GFN1-xTB (tight binding) predicts that GeSi7C7Sn in P3m1, trigonal (under uniaxial strain of +0.5% in the [0001] direction) has an electronic density of states near the Fermi level (within about 0.4 eV) of 0.057 states/eV per atom, an energy difference ΔE with respect to the unstrained lattice of 0.338 meV atom⁻¹ and a uniaxial stress (tension positive) of 1.568 GPa.